DFT results

GaPSeS3 [No. 1], sulfur-on-selenium antisite defect, defect formation energy minimized over growth conditions by r2SCAN with HSE06 band edges → energy of formation for net charge +1 with the electron chemical potential at the VBM -0.06 eV, energy of formation for net charge 0 with the electron chemical potential at the VBM -0.01 eV, energy of formation for net charge -1 with the electron chemical potential at the VBM 3.30 eV, energy of formation for net charge -2 with the electron chemical potential at the VBM 6.29 eV
La2MgO4(111) surface [No. 64], Mg2O2-terminated, with O beneath, from the bulk band edges by r2SCAN meta-GGA → electron affinity χ 1.67 eV
CsNaTe [No. 129], vacant sodium site, defect formation energy minimized over growth conditions by r2SCAN+rVV10 with HSE06 band edges (remark: further charges may be stable) → energy of formation for net charge 0 with the electron chemical potential at the VBM 1.02 eV, energy of formation for net charge -1 with the electron chemical potential at the VBM 1.79 eV
Zr3Si0.75As0.25 [No. 86], random alloy by r2SCAN meta-GGA → ΔH_mix -4.0 meV atom⁻¹, alloy interaction parameter -0.085 eV per shared site, volumetric mass density 6.29 g cm⁻³, excess volume over the linear Vegard interpolation between end members 0.0 %
Pb9O4Br10(001) surface [No. 85], terminated by half a layer of Br, with 5 Br beneath by r2SCAN+rVV10 → Br surface-atom displacement along the outward normal, referenced to the slab center -0.20 Å
Fe4Ir(100) surface [No. 87], Fe-terminated, with Fe and Ir beneath by r2SCAN meta-GGA → γ_surf 2.55 J/m²
CeHBrCl [No. 186] by r2SCAN+rVV10 → layer thickness between outermost atomic planes 3.72 Å, relaxation strain of the exfoliated layer 0.0 %, bulk layer spacing d 6.70 Å, shortest interlayer contact distance d_min 3.78 Å
stannite CuZn2InS4(110) surface, CuInS2-terminated, with S beneath, from the bulk band edges by r2SCAN meta-GGA → VBM depth below vacuum 5.35 eV
Ge5Si11 [Cm], interstitial H by HSE06 hybrid DFT → transition level ε(+/−) measured from the VBM 0.63 eV, transition level ε(+/−) measured down from the CBM 0.42 eV
CuRhSnS4 [Imma], (011) surface, ending in Sn over Cu, from the bulk band edges by r2SCAN meta-GGA → electron affinity χ 3.56 eV
Cd4BeS5 [I-4], S on Cd's site by r2SCAN with HSE06 band edges (remark: further charges may be stable) → transition level ε(2+/+) measured from the VBM 0.22 eV, transition level ε(2+/+) measured down from the CBM 2.38 eV, transition level ε(+/0) measured from the VBM 0.71 eV, transition level ε(+/0) measured down from the CBM 1.89 eV, transition level ε(0/2−) measured from the VBM 1.98 eV, transition level ε(0/2−) measured down from the CBM 0.62 eV
beta-FeB [Pnma], B and Fe on each other's sites, charge: 0 by r2SCAN meta-GGA (remark: ends as another defect, in which an exchanged atom lies far from the site that it was given) → E_f (close antisite pair) 3.93 eV
BaLa2PtO5(110) surface [No. 127], La-terminated, with half a layer of Ba2O2 and 2 O beneath, from the bulk band edges by HSE06 hybrid DFT (remark: The ionisation energy lies outside the usual range, so it may be wrong) → electron affinity χ -1.50 eV
C22H18CuLu2N2O18(01-1) surface [No. 2], terminated by H (out of CH), with 3 H (out of CH4), C, CH (out of CH4), C (out of CH) and H beneath, from the bulk band edges by r2SCAN+rVV10 → VBM depth below vacuum 5.19 eV
monoclinic HfO2, interstitial iron (Fe_i) diffusion, triply positive, unpaired electrons: 3 by RPA+ on HSE06's orbitals (remark: If the spin changes on the way, to 5 unpaired electrons, the barrier in r2SCAN could be as low as 3.09 eV; If the spin changes on the way, to 5 unpaired electrons, the barrier in HSE06 could be as low as 2.86 eV; this method missed its lab check) → Em (3D) 3.48 eV
BiIn3S4 [No. 9], tin-for-bismuth substitution by HSE06 hybrid DFT (remark: further charges may be stable) → transition level ε(3+/+) measured from the VBM 0.53 eV, transition level ε(3+/+) measured down from the CBM 0.67 eV, transition level ε(+/−) measured from the VBM 1.16 eV, transition level ε(+/−) measured down from the CBM 0.04 eV
Ba2O(100) surface [No. 129], Ba2O-terminated, with Ba2O beneath by r2SCAN+rVV10 → E_vac − EF 2.19 eV
antiperovskite Mn3RhN(110) surface, terminated by 2 Mn, with MnRhN beneath by r2SCAN meta-GGA → E_vac − EF 3.83 eV
YCuP2(112) surface [No. 129], P-terminated, with Y beneath by r2SCAN meta-GGA → γ_surf 1.00 J/m²
4H-SiC, iron-for-silicon substitution, Wyck. 2b, frac. coords. 1/3 2/3 0.25 by r2SCAN with HSE06 band edges → E_ZPL (electron capture, initial charge +1) 2.22 eV, Franck–Condon relaxation energy on electron trapping by the +1 charge state 0.23 eV, average phonon energy for electron capture in charge state +1 85 meV, Huang–Rhys factor (lower bound) for electron capture in the +1 charge state 2.7, classical ΔEb for nonradiative electron capture at charge +1 4.26 eV, luminescence band maximum for radiative capture of an electron by the defect with charge +1 1.99 eV
GaMoF6(0001) surface [No. 148], terminated by half a layer of Ga, with 3 F beneath by r2SCAN+U → γ_surf 1.46 J/m²
SrTiO3 [I4/mcm], Sb migration by the interstitial mechanism, tetragonal, charge +5 by r2SCAN meta-GGA → Em (3D) 3.76 eV
perovskite YGaO3 [Pnma], Zr on Y's site by r2SCAN with HSE06 band edges (remark: further charges may be stable) → 300 K emission peak width (FWHM) for capture of a VBM hole by the 0 charge state 0.65 eV
LaCoSeO6(10-10) surface [No. 149], Co-terminated, with 2 O beneath, from the bulk band edges by HSE06 hybrid DFT → electron affinity χ 3.25 eV
LaZnAsO(10-14) surface [No. 166], ZnO-terminated, with LaAs beneath, from the bulk band edges by HSE06 hybrid DFT → electron affinity χ 2.39 eV
Si2N2O [Cmc21], interstitial H by r2SCAN meta-GGA → metastable transition level ε(+/0) measured from the VBM 3.59 eV, metastable transition level ε(0/−) measured from the VBM 2.62 eV
BiCuPdSe3 [P212121], Se vacancy, site 4a at 0.23 0.13 0.91 by r2SCAN with HSE06 band edges (remark: further charges may be stable) → transition level ε(+/0) measured from the VBM 0.29 eV, transition level ε(+/0) measured down from the CBM 0.71 eV
orthorhombic Ru2Si3, arsenic-for-silicon substitution, Wyckoff 8d, x = 0.13, y = 0.4, z = 0.4, optimal growth conditions for forming this defect by r2SCAN with HSE06 band edges (remark: further charges may be stable) → defect formation energy at mid-gap 0.54 eV
BaGa2As2 [P21/c], (100) surface, ending in Ba over As, from the bulk band edges by r2SCAN+rVV10 → VBM depth below vacuum 2.81 eV
GdY15O24 [C2], (21-1) surface, ending in 3 O over 3 O, 3 O, 3 O and GdY5 and, on the other side, ending in 3 O over 3 O, 3 O, 3 O and 6 Y by r2SCAN meta-GGA → surface energy averaged over both terminations 1.07 J/m², occupied surface-state level above the bulk VBM 0.48 eV, depth of empty surface states below the conduction band minimum 0.47 eV, mean surface stress (fxx + fyy)/2 (tension positive) 0.8 N/m
Ba3P2Se8 [No. 14], potassium-for-barium substitution, Wyckoff position 4e at (0.42, 0.52, 0.33) by r2SCAN+rVV10 with HSE06 band edges (remark: further charges may be stable) → E_ZPL (electron capture, initial charge 0) 1.76 eV, Franck–Condon relaxation energy on electron trapping by the 0 charge state 0.45 eV, average phonon energy for electron capture in charge state 0 26 meV, Huang–Rhys factor (lower bound) for electron capture in the 0 charge state 17.0, classical ΔEb for nonradiative electron capture at charge 0 0.96 eV, luminescence band maximum for radiative capture of an electron by the defect with charge 0 1.31 eV
YCoGa5(101) surface [No. 123], terminated by half a layer of Y, with Ga beneath by r2SCAN meta-GGA → E_vac − EF 3.58 eV